Crystal; Space group; System; Method; Result; measured
AgCaPb; P-6m2; -; r²SCAN; magnetic moment 0.00 Bohr magnetons per atom; -
LiO5Ti3; Cm; compare: mixture; RPBE against the same mixture; energy above the competing-phase mixture (RPBE) 49 meV atom⁻¹; -
BF5Li2; P4222; -; PBE; compression modulus 21 GPa; -
Bi2Fe2O9Sr3; Imm2; -; r²SCAN; magnetic moment 0.00 Bohr magnetons per atom; -
CdCsCuSe2; I-4m2; -; r2SCAN+rVV10; mean atomic volume 26.5 Å³/atom; -
BiNaO2; Pm; -; rev-vdW-DF2; magnetic moment 0.00 Bohr magnetons per atom; -
CuNa6O6Pt2; Immm; -; r²SCAN; mean atomic volume 13.4 Å³/atom; -
Cs2O6PoU; Fm-3m; -; HSE06; computed minimum direct band gap 3.15 eV; -
Fe2P2Zr; I4/mmm; -; r²SCAN; compression modulus 206 GPa; -
Hf4O11V2; C2/m; -; PBE; "largest atomic magnetic moment 1.42 Bohr magnetons; μ_0M 0.00 T; energy by which FM order is favored over the best competing order -3 meV per magnetic atom"; -
ZrSeS2; Pm; -; HSE06; computed minimum direct band gap 1.53 eV; -
Al8Ce; I4/mmm; -; r²SCAN; "crystal density 3.56 g/cm³; ΔE vs. competing phases 69 meV atom⁻¹; cohesive energy 3.77 eV atom⁻¹; DOS(E_F) 0.70 per eV per atom"; -
B2 HgMn; -; -; PBE; "crystal density 11.78 g/cm³; ΔE vs. competing phases 308 meV atom⁻¹; cohesive energy 1.73 eV atom⁻¹; DOS(E_F) 0.58 per eV per atom"; -
Li4SiO4; P-421c; -; HSE06; formation energy per atom -2.40 eV atom⁻¹; Li4SiO4 (P21/m): formation enthalpy -552.5 kcal/mol (298 K, crystalline, from the elements)
LiO2Sb; P21/c; -; PBE; "crystal density 4.22 g/cm³; ΔE vs. competing phases 8 meV atom⁻¹; cohesive energy 4.25 eV atom⁻¹"; -
LuAgOTe; P4/nmm; -; r2SCAN+rVV10; formation energy per atom -1.98 eV atom⁻¹; -
Ba2BiCoO6; I4/mmm; transition: Néel; PBE+U linear response; Curie-Weiss temperature from linear response -450 K; -
LiMgRhSi; F-43m; -; r²SCAN; formation energy per atom -0.53 eV atom⁻¹; -
KBa2Nb3O10; I-4m2; -; r²SCAN; magnetic moment 0.00 Bohr magnetons per atom; -
ordered BaAs0.5P2.5; P1; -; r2SCAN+rVV10; mean atomic volume 25.1 Å³/atom; -
Ag2BaSiTe4; I-42m; -; r2SCAN+rVV10; formation energy per atom -0.61 eV atom⁻¹; -
HgTaS2; R-3m; -; r2SCAN+D3; "crystal density 8.63 g/cm³; ΔE vs. competing phases 34 meV atom⁻¹; DOS(E_F) 0.41 per eV per atom"; -
O3ScTl3; P21/m; -; r2SCAN+rVV10; mean atomic volume 18.4 Å³/atom; -
PbMo6Se6S2; P1; -; r²SCAN; magnetic moment 0.00 Bohr magnetons per atom; -